1. HfTi₃O₈ (#12), neutral hafnium antisite on the titanium site (HfTi) (site 1 of 2), periodic cell with 36 atoms: PBEsol mean outward shift of the defect site's first shell of neighbours 0.082 Å, largest shift of a host atom 0.130 Å
2. SnSiO₄ (#14): SCAN hole mass (harmonic mean over directions) 1.467 m_e
3. RuPd₄AlI₂ (#139), atomically thin sheet, 2L: rev-vdW-DF2 computed band gap 0.0 eV
4. indium monosulfide (InS) (#194), cadmium-on-indium substitution (CdIn), substitution level 1/16: PBE+D3(BJ) (remark: doubtful: the moment doesn't fit the electron count, so bands are partly filled on this k-mesh) net spin moment of the cell 0.555 μB, largest spin moment on one atom 0.029 μB